{"formula": "Cu3Pt", "sg": "I4/mmm", "case": "(100) surface plane, film thickness 7.4 Å", "xc": "r²SCAN", "electron work function [eV]": 4.8}
{"formula": "Ni4PdSc5", "sg": "P4/mmm", "case": "neutral vacant nickel site (site 1 of 2), 40 atoms per supercell", "xc": "GGA-PBEsol", "density of states within about 0.4 eV of the Fermi energy [states/eV per atom]": 0.705}
{"formula": "ScIr2Ga4", "sg": "R-3m", "xc": "r²SCAN", "density of states within about 0.4 eV of the Fermi energy [states/eV per atom]": 0.424}
{"formula": "Au2InMg4", "sg": "R-3m", "case": "(10-11) surface plane, film thickness 11.9 Å", "xc": "rev-vdW-DF2", "density of states within about 0.2 eV of the Fermi energy [states/eV per atom]": 0.435}
{"formula": "TaW3Mo4", "sg": "P2/m", "xc": "PET-OMat-S (machine-learned potential)", "shear modulus (VRH average) [GPa]": 115.3, "modulus of elasticity (Hill average) [GPa]": 301.6, "largest normal-mode wavenumber at the simulation cell's Brillouin-zone center [cm^-1]": 251.0, "ν (Hill average)": 0.307, "longitudinal wave speed cL in a polycrystal [km s⁻¹]": 5.385, "polycrystalline transverse sound velocity [km s⁻¹]": 2.840}
{"formula": "Cs2SbTl", "sg": "Imm2", "case": "(010) surface plane, film thickness 9.4 Å", "xc": "r²SCAN", "IP [eV]": 2.2}
{"formula": "As2CuGa3Se2", "sg": "P-4m2", "case": "germanium-for-arsenic substitution, sublattice concentration 1/8", "xc": "r²SCAN", "ΔE_sub [eV]": 1.0}
{"formula": "β-O2Pb", "xc": "r²SCAN", "unit cell dimension a [Å]": 4.993, "c-axis lattice parameter [Å]": 3.413, "experimental value": "a = 4.955, c = 3.383 Å (rutile, powder, neutron diffraction)"}